Simulation summary

GaBAs2 (R3m), at 7.5 GPa by hybrid DFT (HSE06) -> calculated electronic band gap 0.81 eV
VNi8 (I4/mmm) by DFT (r2SCAN) -> volume per atom 10.6 Å³ per atom
NbW2S4Te2 (Cm) by HSE06+D3(BJ) -> calculated electronic band gap 0.00 eV
Rb2K2SeS (Pmn2_1), +1% biaxial strain in the (010) plane, other dimensions held by CAM-B3LYP -> calculated electronic band gap 5.64 eV
RbClF2 (R-3m) by DFT (r2SCAN) -> enthalpy of formation -1.81 eV/atom
In4Al3P6As (Cm) by PET-MAD-S 1.6 (machine-learned potential) -> θ_D^el 345.0 K
hexagonal Li3P (P6_3/mmc) by DFT (LDA) -> calculated minimum direct band gap 1.993 eV
CaCd4Zn2 (I4/mmm) by WC -> D(E) averaged from about 0.2 eV below to about 0.2 eV above E_F 0.289 states/eV per atom
TaMo3 (Fm-3m) by PBEsol+SOC -> volume per atom 15.8 Å³ per atom
SrY2Se4 (Fd-3m) by DFT-PBEsol -> low-frequency dielectric constant 12.9
CoPt2Ni (P2/m), +1.2% biaxial strain in the (001) plane by hybrid DFT (HSE06) -> net magnetic moment μ 0.88 μB/atom
LaAlOTe2 (Pca2_1) by DFT-PBEsol -> D_calc 5.957 g cm⁻³, average distance from each atom to its closest neighbor 2.514 Å, a 5.953 Å, unit-cell parameter b 13.63 Å, lattice parameter c 6.003 Å, average of the 4 shortest interatomic distances from the Al site 2.655 Å
AgCuCdGeS4 (I-4), on the lattice of AgCuCdSiS4 by DFT (r2SCAN) -> average distance from each atom to its closest neighbor 2.305 Å, average of the 4 shortest interatomic distances from the Ge site 2.228 Å
BaAl2C2 (P-3m1), on the lattice of SrAl2C2 by DFT (r2SCAN) -> D(E) averaged from about 0.2 eV below to about 0.2 eV above E_F 0.121 states/eV per atom
ZrTiMo2N4 (Pmmm) by optB88-vdW -> D(E) averaged from about 0.2 eV below to about 0.2 eV above E_F 0.609 states/eV per atom
Al3BP3As (Pmm2), +0.75% biaxial strain in the (001) plane by DFT (r2SCAN) -> strain energy 1.060 meV per atom, mean in-plane normal stress in the tension-positive convention 1.198 GPa